Calculated properties

At the HSE06 on r2SCAN geometries level, an O atom (bonded to 2 In, 1 Ga and 1 Zn; 2.84 Å from the defect) at an O vacancy (charge 0; the missing O was bonded to 3 In and 1 Ga; nearest metals Ga at 1.6 Å, In at 1.8 Å, In at 2.6 Å, In at 2.7 Å and Ga at 3.2 Å) in amorphous mixed oxide of indium, gallium and zinc in the atomic proportions 1:4:1 (remark: such values missed their lab check; a learned potential made the glass) shows a C_Q(¹⁷O) of 2.72 MHz. According to HSE06 on r2SCAN geometries, an O atom (bonded to 4 In; 2.10 Å from the defect) at an O vacancy (charge +2; the missing O was bonded to 4 In; nearest metals In at 2.2 Å, In at 2.3 Å, In at 2.3 Å, In at 2.5 Å and In at 3.6 Å) in amorphous indium-gallium oxide (2:1 In:Ga) (remark: such values missed their lab check; a learned potential made the glass) has a C_Q(¹⁷O) of -1.78 MHz.